First-principles data

ScZrP2 in P4/mmm by MACE-MPA-0 (machine-learned potential) → relative energy E_rel (reference: R3̄m ordering) 1.087 meV/atom
copper indium diselenide in Cmmm, orthorhombic, P2/m-ordered, unlike-pair fraction 67% by GAM (remark: doubtful: it includes the strain energy of another functional's geometry) → relative energy E_rel (reference: R3̄m ordering) -34.33 meV/atom
Ba₄AgAu₂Bi in R3m, rhombohedral, R3m-ordered, unlike-pair fraction 25% by HSE12s (remark: doubtful: it includes the strain energy of another functional's geometry) → relative energy E_rel (reference: R3̄m ordering) 0.094 meV/atom
ordered Sn₀.₅Ge₀.₅Se in Imma, orthorhombic by OFR2 → relative energy E_rel (reference: R3̄m ordering) 13.26 meV/atom